{"formula": "K2BeO2", "sg": "P2_1/c", "case": "(010) slab, thickness t = 8.6 Å", "xc": "HSEsol", "calculated band gap [eV]": 3.2}
{"formula": "CrPdAs", "sg": "Pnma", "case": "(010) slab, thickness t = 7.5 Å", "xc": "LDA", "calculated band gap [eV]": 0.0}
{"formula": "P2S3", "sg": "Pmn21", "case": "sheet, 3 layers", "xc": "HSE06+D3", "calculated band gap [eV]": 3.4}
{"formula": "tetragonal YC2", "case": "(001) slab, thickness t = 9.2 Å", "xc": "LDA", "calculated band gap [eV]": 0.0, "lab value": "bulk YC2 (CaC2 type (C11a), body-centred tetragonal, I4/mmm): band gap = 0 eV (a metal, no gap)"}
{"formula": "La2Al2Ge", "sg": "Cmcm", "case": "(100) surface, 8.2 Å film", "xc": "PBEsol", "calculated band gap [eV]": 0.0}
{"formula": "Li2BeGe", "sg": "F-43m", "xc": "PBEsol+D3(BJ)", "remark": "doubtful: the gap is so narrow that the bands may be crossed or inverted", "calculated band gap [eV]": 0.1}
{"formula": "Ni", "sg": "Fm-3m", "case": "(110) slab, thickness t = 6.1 Å", "xc": "PBEsol", "calculated band gap [eV]": 0.0, "lab value": "bulk Ni (Fm-3m): band gap = 0 eV (a metal, no gap)"}
{"formula": "BSe", "sg": "R3m", "case": "sheet, 4 layers", "xc": "HISS", "calculated band gap [eV]": 3.4}
{"formula": "Ta2RuNiSn2", "sg": "I-42d", "case": "(110) slab, thickness t = 8.6 Å", "xc": "PBEsol", "calculated band gap [eV]": 0.0}
{"formula": "Zr2TiGeO8", "sg": "Imm2", "case": "(100) slab, thickness t = 9.9 Å", "xc": "LDA", "calculated band gap [eV]": 1.6}
{"formula": "CaAuAl2", "sg": "Cmcm", "xc": "r2SCAN", "calculated band gap [eV]": 0.0}
{"formula": "wurtzite CdO", "case": "(11-20) slab, thickness t = 9.1 Å", "xc": "PBEsol", "calculated band gap [eV]": 0.6, "lab value": "bulk CdO (phase not stated): band gap = 0.84 eV (100 K, indirect, thermoreflectance)"}